rev-vdW-DF2//r2SCAN+rVV10 gives CoCp(CO)2 adsorbed on hydroxylated monoclinic HfO2(-111), with 2.3 terminal OH and 2.3 bridging OH per nm² (non-dissociative adsorption, θ = 0.76 nm⁻²) (remark: not checked against measurements; a bond of the surface opens) an E_ads (negative for stable adsorption) of -0.70 eV.
rev-vdW-DF2//r2SCAN+rVV10 predicts that NO adsorbed on 4H-SiC(0001) with monolayer H termination of the top Si atoms (non-dissociative adsorption, θ = 1.02 nm⁻²) (remark: not checked against measurements; at best metastable, as a reacted form is lower in r2SCAN+rVV10) has an E_ads (negative for stable adsorption) of -0.08 eV.
RPBE-D3//r2SCAN+rVV10 predicts that O3 on clean Ge(100)-p(2×2) with buckled dimers (non-dissociative adsorption, θ = 0.78 nm⁻²) (remark: the same calculation in r2SCAN+rVV10 missed its lab check; at best metastable, as a reacted form is lower in r2SCAN+rVV10) has an E_ads (negative for stable adsorption) of -2.87 eV.
optB88-vdW//rev-vdW-DF2 gives CH2CHCCH adsorbed on Si-terminated hexagonal MoSi2(10-11) (remark: the same calculation in rev-vdW-DF2 missed its lab check) an adsorption energy (negative values indicate binding) of -3.39 eV and a formation energy (reference species: CH4(g), H2(g)) of 3.40 eV.
rev-vdW-DF2 predicts that AlH3(N(CH3)3) adsorbed on Al/Ni-terminated NiAl(110) precovered with 22.4 Ni per nm² (0.94 nm² cell) (remark: this method missed its lab check on clean surfaces; a bond is so stretched that an adsorbate may be little more than its pieces; an adsorbed state may be short-lived; it may split as it lands) has an adsorption energy (negative values indicate binding) of -3.10 eV and a shift in adsorption energy vs. the clean surface (positive if weaker) of -1.16 eV.
RPBE-D3//r2SCAN+rVV10 predicts that HNMe2 adsorbed on Si0.5Ge0.5(100)-(2×1), with one Cl on each dimer atom (non-dissociative adsorption, θ = 0.82 nm⁻²) (remark: not checked against measurements; one random arrangement of the alloy; a bond of the surface opens) has an E_ads (negative for stable adsorption) of -0.31 eV.
r2SCAN+rVV10//rev-vdW-DF2 gives AlF adsorbed on the W(110) surface (remark: the same calculation in rev-vdW-DF2 missed its lab check) an adsorption energy (negative values indicate binding) of -3.21 eV and a formation energy w.r.t. Al(s) + HF(g) + H2(g) of -2.76 eV.
RPA+rSE@PBEsol//r2SCAN+rVV10 predicts that H2S on bare beta-Si3N4(0001) (non-dissociative adsorption, θ = 0.67 nm⁻²) (remark: not checked against measurements; the surface is metastable, as it has a lower form; at best metastable, as a reacted form is lower in r2SCAN+rVV10) has an E_ads (negative for stable adsorption) of -1.43 eV.
RPBE predicts that C2H4 adsorbed on bare Cu(111) (coverage 1.14 per nm², intact) (remark: the same calculation in r2SCAN+rVV10 missed its lab check) has an E_ads (negative for stable adsorption) of 0.14 eV.
RPBE-D3//r2SCAN+rVV10 predicts that Zr(NEtMe)4 adsorbed on amorphous Al2O3 with 7.2 F per nm² (coverage 0.45 per nm², intact) (remark: not checked against measurements; one small patch, and a learned potential made the glass; the surface is metastable, as it has a lower form) has an E_ads (negative for stable adsorption) of -2.20 eV.
r2SCAN+rVV10 predicts that InMe3 adsorbed on fluorinated bixbyite In2O3(111), with 3.4 bridging F per nm² (non-dissociative adsorption, θ = 0.56 nm⁻²) (remark: not checked against measurements; partly dissociated, with a bond stretched by over 18%; at best metastable, as a reacted form is lower in r2SCAN+rVV10; a bond of the surface opens) has an E_ads (negative for stable adsorption) of -1.34 eV.
HSE06-D3//r2SCAN+rVV10 predicts that N2H4 on the unhydroxylated, clean rutile TiO2(110) slab (non-dissociative adsorption, θ = 0.87 nm⁻²) (remark: depends on the slab's thickness) has an E_ads (negative for stable adsorption) of -1.93 eV.
ωB97M-V//r2SCAN+rVV10 predicts that atomic Cl adsorbed on bare α-quartz SiO2(0001), closed by siloxane bridges (coverage of 0.70 × 10¹⁴ cm⁻²) (remark: not checked against measurements) has an E_ads (negative for stable adsorption) of -0.10 eV and an adsorption energy E_ads, with ½ E(Cl2) as the adsorbate reference of 1.15 eV.
rev-vdW-DF2 gives CH3 adsorbed on Al-terminated θ-CuAl2(001) precovered with 15.7 Al per nm² (1.46 nm² cell) (remark: this method missed its lab check on clean surfaces) an adsorption energy (negative values indicate binding) of -2.37 eV and a shift in adsorption energy vs. the clean surface (positive if weaker) of -0.10 eV.
optB88-vdW//rev-vdW-DF2 gives F adatom on the Si-terminated (111) surface of NiSi2 (remark: the same calculation in rev-vdW-DF2 missed its lab check) an adsorption energy (negative values indicate binding) of -5.40 eV and a formation energy (reference species: HF(g), H2(g)) of -1.61 eV.
optB88-vdW//rev-vdW-DF2 gives Mo(C6H6)2 adsorbed on Mo(110) precovered with 4.6 NH per nm² (1.75 nm² cell) (remark: the same calculation in rev-vdW-DF2 missed its lab check on clean surfaces) an adsorption energy (negative values indicate binding) of -1.31 eV and a shift in adsorption energy vs. the clean surface (positive if weaker) of 0.57 eV.